DFT results

| compound | space group | case | functional | remark | result |
|---|---|---|---|---|---|
| RhPt2Cu8 | C2/m | neutral copper vacancy (V_Cu) (site 1 of 4), 33-atom supercell | r2SCAN meta-GGA | - | mean outward shift of the defect site's first shell of neighbours -0.023 Å; largest shift of a host atom 0.063 Å |
| Sn4SeTe3 | P2/c | neutral Te vacancy (site 3 of 3), 32-atom cell | r2SCAN meta-GGA | - | mean outward shift of the defect site's first shell of neighbours -0.604 Å; largest shift of a host atom 3.113 Å |
| CoAsO4 | Pnc2 | neutral oxygen vacancy (V_O) (next to 1 As and 2 Co), 48-atom supercell | r2SCAN meta-GGA | - | mean outward shift of the defect site's first shell of neighbours -0.004 Å; largest shift of a host atom 0.115 Å |
| Sc12GaAl3 | P4/mmm | neutral Sc vacancy (site 5 of 5), 32-atom cell | r2SCAN meta-GGA | - | mean outward shift of the defect site's first shell of neighbours -0.017 Å; largest shift of a host atom 0.150 Å |
| InAl5As3Sb3 | P3m1 | neutral Al-on-Sb antisite (site 3 of 3), 36-atom cell | r2SCAN meta-GGA | - | mean outward shift of the defect site's first shell of neighbours -0.067 Å; largest shift of a host atom 0.120 Å |
| H-type La2Si2O7 | P-1 | neutral La vacancy (site 2 of 4), 44-atom cell | r2SCAN meta-GGA | - | mean outward shift of the defect site's first shell of neighbours 0.164 Å; largest shift of a host atom 0.492 Å |
| SrPt5Sb | P-1 | neutral antimony vacancy (V_Sb), 42-atom supercell | r2SCAN meta-GGA | - | mean outward shift of the defect site's first shell of neighbours 0.143 Å; largest shift of a host atom 0.293 Å |
| CsMnBr3 | P6_3/mmc | neutral manganese vacancy (V_Mn), 30-atom supercell | r2SCAN meta-GGA | not the ground state | mean outward shift of the defect site's first shell of neighbours 0.127 Å; largest shift of a host atom 0.265 Å |
| Ir3CoSi2 | Pmc2_1 | neutral cobalt on the iridium site (Co_Ir) (next to 8 Ir and 5 Si), 24-atom supercell | r2SCAN meta-GGA | - | mean outward shift of the defect site's first shell of neighbours -0.028 Å; largest shift of a host atom 0.113 Å |
| HfTi2N3 | P-1 | neutral nitrogen vacancy (V_N) (site 2 of 4), 24-atom supercell | r2SCAN meta-GGA | - | mean outward shift of the defect site's first shell of neighbours 0.049 Å; largest shift of a host atom 0.068 Å |
| Sc2NO | R-3m | neutral oxygen vacancy (V_O), 28-atom supercell | r2SCAN meta-GGA | - | mean outward shift of the defect site's first shell of neighbours 0.029 Å; largest shift of a host atom 0.034 Å |
| Cr2RhN | P-6m2 | neutral rhodium vacancy (V_Rh), 36-atom supercell | r2SCAN meta-GGA | - | mean outward shift of the defect site's first shell of neighbours -0.003 Å; largest shift of a host atom 0.042 Å |
| Na3AlAs2 | Ibam | neutral Al vacancy, 48-atom cell | HSE06 hybrid DFT | - | mean outward shift of the defect site's first shell of neighbours 0.024 Å; largest shift of a host atom 0.192 Å |
| InGa6P2As5 | Cm | neutral arsenic vacancy (V_As) (site 4 of 5), 42-atom supercell | r2SCAN meta-GGA | - | mean outward shift of the defect site's first shell of neighbours -0.177 Å; largest shift of a host atom 0.529 Å |
| K2Ag2ZrS4 | C2 | neutral zirconium on the silver site (Zr_Ag) (site 1 of 2), 36-atom supercell | DFT (PBEsol) | - | mean outward shift of the defect site's first shell of neighbours -0.055 Å; largest shift of a host atom 0.150 Å |
| GaB3N2P2 | Cm | neutral boron on the gallium site (B_Ga) (3-fold site), 32-atom supercell | r²SCAN+rVV10 | - | mean outward shift of the defect site's first shell of neighbours -0.238 Å; largest shift of a host atom 0.263 Å |
| NbMoS2Se2 | Imm2 | neutral niobium vacancy (V_Nb) (next to 4 S and 2 Se), 24-atom supercell | r²SCAN+rVV10 | - | mean outward shift of the defect site's first shell of neighbours 0.050 Å; largest shift of a host atom 0.102 Å |
| NaCuMnSe2 | Cm | neutral Se-on-Cu antisite, 30-atom cell | DFT (PBEsol) | - | mean outward shift of the defect site's first shell of neighbours 0.095 Å; largest shift of a host atom 0.497 Å |
| Ba2SrInO | P4/mmm | neutral barium vacancy (V_Ba), 40-atom supercell | r2SCAN meta-GGA | - | mean outward shift of the defect site's first shell of neighbours 0.136 Å; largest shift of a host atom 0.431 Å |
| Y2Pt3CuGa4 | P-4m2 | neutral copper on the platinum site (Cu_Pt) (5-fold site), 30-atom supercell | r2SCAN meta-GGA | - | mean outward shift of the defect site's first shell of neighbours -0.079 Å; largest shift of a host atom 0.087 Å |
| PtSeTe | P3m1 | neutral selenium on the platinum site (Se_Pt) (site 2 of 5), 45-atom supercell | r²SCAN+D3(BJ) | - | mean outward shift of the defect site's first shell of neighbours 0.167 Å; largest shift of a host atom 0.230 Å |
| Hf3TiN2 | Amm2 | neutral Hf vacancy (site 1 of 2), 24-atom cell | r2SCAN meta-GGA | - | mean outward shift of the defect site's first shell of neighbours 0.040 Å; largest shift of a host atom 0.139 Å |
| La5Y3Sb8 | R-3m | neutral lanthanum on the yttrium site (La_Y), 32-atom supercell | r2SCAN meta-GGA | - | mean outward shift of the defect site's first shell of neighbours 0.074 Å; largest shift of a host atom 0.075 Å |
| B3P2As | P3m1 | neutral boron vacancy (V_B) (next to 1 As and 3 P), 24-atom supercell | DFT (PBEsol) | - | mean outward shift of the defect site's first shell of neighbours 0.032 Å; largest shift of a host atom 0.081 Å |
| SnGe5 | P3m1 | neutral Ge vacancy (site 3 of 10), 48-atom cell | r2SCAN meta-GGA | doubtful: a label or description may not fit the structure that was computed | mean outward shift of the defect site's first shell of neighbours -0.614 Å |
| MnFe2Co2Ni7 | P-4m2 | neutral cobalt on the iron site (Co_Fe), 48-atom supercell | DFT (PBEsol) | - | mean outward shift of the defect site's first shell of neighbours -0.012 Å; largest shift of a host atom 0.026 Å |
| Nb3Mo3AgAl | R3 | neutral silver on the molybdenum site (Ag_Mo), 32-atom supercell | r2SCAN meta-GGA | - | mean outward shift of the defect site's first shell of neighbours 0.037 Å; largest shift of a host atom 0.145 Å |
| Na4NpO5 | I4/m | neutral oxygen vacancy (V_O) (6-fold site), 30-atom supercell | DFT (PBEsol) | - | mean outward shift of the defect site's first shell of neighbours 0.066 Å; largest shift of a host atom 0.149 Å |
| Sc4IrCo2 | R-3m | neutral cobalt vacancy (V_Co), 28-atom supercell | r2SCAN meta-GGA | - | mean outward shift of the defect site's first shell of neighbours 0.086 Å; largest shift of a host atom 0.325 Å |
| MnFe4Ni | P-1 | neutral iron vacancy (V_Fe) (next to 9 Fe, 1 Mn and 2 Ni), 36-atom supercell | DFT (PBEsol) | doubtful | mean outward shift of the defect site's first shell of neighbours -0.027 Å; largest shift of a host atom 0.100 Å |
| ordered Mg0.25Zn0.75Se0.25Te0.75 | Cm | neutral tellurium on the selenium site (Te_Se), 32-atom supercell | DFT (PBEsol) | - | mean outward shift of the defect site's first shell of neighbours 0.132 Å; largest shift of a host atom 0.204 Å |
| V2W2CN3 | Fmm2 | neutral nitrogen vacancy (Vac_N) (next to 4 V and 2 W), 24-atom supercell | r2SCAN meta-GGA | - | mean outward shift of the defect site's first shell of neighbours 0.022 Å; largest shift of a host atom 0.038 Å |